Computed values

beta-silicon nitride (0001) (P63/m, #176), 7.3 Å slab / optB88-vdW / computed band gap: 1.89 eV; vs lab value: bulk Si3N4 (amorphous): band gap 5.0 eV (298 K)
GeO3Si (R-3, #148), nanosheet, layer count 1 / rev-vdW-DF2 / conduction band minimum below the vacuum level: 1.84 eV
MnOsVZr (110) (F-43m, #216), 6.6 Å slab / SevenNet-0 (machine-learned potential) / surface energy σ: 1.98 J m⁻²
cubic nickel diarsenide, neutral arsenic vacancy, 24-atom supercell, As-rich conditions / PBE / formation energy: 1.90 eV
monoclinic yttrium niobate, neutral yttrium on the niobium site, vs. pure elements, 24 atoms/cell / r2SCAN (remark: doubtful) / formation energy: 3.76 eV
Co2Ir (001) (C2/c, #15), 4.2 Å slab / PBE / magnetization M: 1.46 μB/atom
AlAsInSb (11-20) (R3m, #160), 6.5 Å slab / PET-OMat-S (machine-learned potential) / surface energy σ: 0.40 J m⁻²
NbPSe (Immm, #71) / rev-vdW-DF2 / electronic DOS in a window of about ±0.2 eV centered on the Fermi energy: 0.469 states/eV per atom
AlN3Sc2 (001) (C2/m, #12), 5.9 Å slab / PBE / surface energy σ: 1.84 J m⁻²
Cl18GePb3Si2 (R32, #155) / LDA / directional harmonic mean hole mass ⟨1/m_h*⟩⁻¹: 3.001 m_0
Mg2S3SeZn2 (P3m1, #156), neutral magnesium on the zinc site (next to 1 S and 3 Se), supercell of 32 atoms / r2SCAN / computed largest E_g near the Fermi energy: 2.587 eV / computed gap between the highest occupied and lowest unoccupied levels: 2.587 eV
AsMn2Sb (P-6m2, #187) / PBE (remark: doubtful: the cell and its end members may not have kept one structure) / mixing energy relative to MnSb and MnAs in the P63/mmc structure: 34.15 meV per atom